DFT results

Task: estimate the PBEsol result for B3 AlSb (-2.4% strain along [110], no Poisson relaxation).
Answer: nearest-neighbor distance averaged over all atoms 2.638 Å, distance from aluminum to the closest atom in its first coordination shell 2.638 Å and maximum first-shell Al–neighbour separation r_max 2.652 Å